First-principles data

* VHfCN (No. 160): rev-vdW-DF2 N(E) within ~0.2 eV of E_F 0.453 states/eV per atom, ⟨v_F⟩ 3.950 10⁵ m/s
* cobalt diselenide (No. 12), external pressure of 6 GPa: HSE06 N(E) within ~0.2 eV of E_F 0.146 states/eV per atom
* MnAu2Ag6 (P-1), +2% uniaxial strain along [100]: HISS N(E) within ~0.2 eV of E_F 0.238 states/eV per atom, spin polarization near the Fermi level -5.94 %, maximum spin magnetic moment on a single atom 4.635 μ_B
* DyPd2Pb (No. 225): HISS N(E) within ~0.2 eV of E_F 1.827 states/eV per atom, spin polarization near the Fermi level -79.07 %, maximum spin magnetic moment on a single atom 5.005 μ_B
* Ir8Ag (No. 139): PBEsol N(E) within ~0.2 eV of E_F 1.140 states/eV per atom
* uranium antimonide (No. 194), starting prototype: wurtzite: r2SCAN N(E) within ~0.2 eV of E_F 0.294 states/eV per atom, ⟨v_F⟩ 1.677 10⁵ m/s, spin polarization near the Fermi level 93.57 %, maximum spin magnetic moment on a single atom 2.812 μ_B, total energy with respect to the NaCl-type structure 296.4 meV atom⁻¹; vs experiment: USb (phase not stated): ordered moment = 2.82 μB (for U, 4.2 K)
* ZnBi2O6 (No. 12): r2SCAN N(E) within ~0.2 eV of E_F 0.105 states/eV per atom
* Ni4CoAl5 (No. 123): LDA N(E) within ~0.2 eV of E_F 0.464 states/eV per atom